DFT results

* WMo2Co2 (space group I4mm), (110) surface, 4.4 Å film: r2SCAN net spin moment 0.29 Bohr magnetons per atom